Computed values

At the HISS level, C on O's site with added H near the interface of amorphous Al2O3 on bixbyite In2O3(001) (6.2 Å into the bixbyite In2O3 from interface 1) (remark: one site in one model; one charge is only metastable; the passivant doesn't stay bonded at the defect; includes a wider rearrangement of the stack; an unsure charge correction; its depth differs with its charge; the same calculation in HSE06 missed its lab check) shows an E$_V$-referenced ε(+5/+4) of bixbyite In$_2$O$_3$ of 3.60 eV.